DFT results

## Te4O4Se3S (Cm)
DFT (LDA) results
remark: doubtful: it includes the strain energy of another functional's geometry
ΔE_mix vs. P21/m TeOSe and P21/m TeOS: 2.424 meV atom⁻¹

## Te2O2SeS (Pm)
RPA@r2SCAN results
remark: doubtful: the cell and its end members may not have kept one structure
ΔE_mix vs. P21/m TeOSe and P21/m TeOS: 5.972 meV atom⁻¹